First-principles data

r2SCAN ΔSCF on r2SCAN+rVV10 geometries run on amorphous SiO2 after drying, with 1.4 free OH/nm² and exposed, strained Si centers, C atom (bonded to 3 H and C; one of 3 alike) of intact adsorbed (2,4-dimethylpentadienyl)(ethylcyclopentadienyl)ruthenium, surface concentration Γ = 0.69 nm⁻² (remark: its lab check passed, but had no case like this; one small patch, and a learned potential made the glass; the surface is metastable, as it has a lower form) finished: core-level C 1s binding energy (from the vacuum level of the adsorbate-free surface, calibrated to one measured line) = 291.32 eV